LaCl$_3$(10$\bar{1}$0) facet, reaction LaI3* → La vacancy + LaI3(g) at a top La atom (originally bonded to 8 Cl), 1.96 nm^2 surface supercell by r2SCAN+rVV10 (remark: not checked against measurements; a state may be metastable) → desorption energy of the volatile etch product 4.93 eV